With LDA, we obtain for Cs2NaSbBr6 (space group No. 225) a theoretical minimum direct band gap of 2.579 eV.
With DSH, we obtain for ordered Hf0.25Zr0.5Ti0.25O2 (space group No. 6) ((001) plane strained biaxially by +3%, remaining dimensions unchanged) a theoretical minimum direct band gap of 7.176 eV.
Calculations on BeCd2Te3 (space group No. 156) (-1.2% (0001) biaxial strain) with DD-r2SCANH+SOC yield a theoretical minimum direct band gap of 1.884 eV.
With HSE06, we obtain for Cs4TlI4Cl (space group No. 79) (-0.8% strain applied along the [100] axis) a theoretical minimum direct band gap of 4.672 eV, a ΔE vs. the undeformed cell of 0.166 meV atom⁻¹ and a uniaxial stress (tension positive) of -0.122 GPa.
With DD-r2SCANH, we obtain for InAl2Sb3 (space group I-4m2) a theoretical minimum direct band gap of 1.509 eV.
With M06-2X, we obtain for MgAg2GeSSe3 (space group No. 8) a theoretical minimum direct band gap of 3.910 eV.
Calculations on Ba2SiO4 (space group Fddd) (on the lattice of Sr2SiO4) with HSE06 yield a theoretical minimum direct band gap of 6.077 eV.
Calculations on ordered Rb0.5Cs0.25K0.25AgS (space group No. 12) with PBEsol+D3(BJ) yield a theoretical minimum direct band gap of 0.246 eV.
With HSE06, we obtain for CaB2SiO6 (space group No. 148) a theoretical minimum direct band gap of 7.959 eV.
Calculations on CaIn2P2 (space group R-3m) (on the lattice of SrIn2P2) with TASK yield a theoretical minimum direct band gap of 1.277 eV.
With LDA, we obtain for ordered PbS0.5Te0.5 (space group No. 166) a theoretical minimum direct band gap of 0.286 eV.
Calculations on ordered Hg0.25Zn0.75S (space group No. 8) (at 1.5 GPa) with r2SCANh yield a theoretical minimum direct band gap of 2.280 eV.